First-principles data

Crystal; Case; Theory; Remark; Segregation energy relative to a substitutional site in bulk CuAl2 (negative = favorable segregation) [eV]
Ti substituting for Al at the metastable form of the Σ5 (310)[001] symmetric tilt grain boundary in θ-CuAl2; substituting for Al 1.2 Å from the boundary plane, one solute atom per 0.91 nm²; r2SCAN; not checked against measurements; -0.55